First-principles data

Calculations on a neutral Sn-on-Cu antisite in CoCuSn2 (space group P-6m2) (32-atom cell, from the pure elements) with AM05 (remark: doubtful: it includes the strain energy of another functional's geometry) yield a defect formation energy of 0.7 eV.
Calculations on MoTa2AlC3 (space group Cm) with DFT (r2SCAN) yield a density of states within about 0.4 eV of the Fermi level of 0.365 states/eV per atom.